DFT results

Formula & System & Theory & Remark & log10 of the association constant at 25 °C & ΔrG° at 25 °C [kJ/mol] \\
\hline
the aqueous equilibrium [Co(C2H3O2)(H2O)5]⁺ + C2H3O2⁻ ⇌ [Co(C2H3O2)2(H2O)4] + H2O & ligand, in any protonation state: acetate & ωB97M-V/SMD//B3LYP-D4 with no outer waters & this method missed its lab check; the method's mean absolute error on like measurements is 8.1 log units & 5.0 & -28.4 \\